Computed values

Li2Cu2NpS4 (C2/m)
functional: DFT-HSE06
calculated smallest valence-to-conduction band separation at the same k-point: 1.83 eV